compound  space group  method  N(E) within ~0.2 eV of EF [states/eV per atom]  Fermi-surface average of vF [10⁵ m/s]
PtTe  R-3m  GGA-PBE  0.474  7.662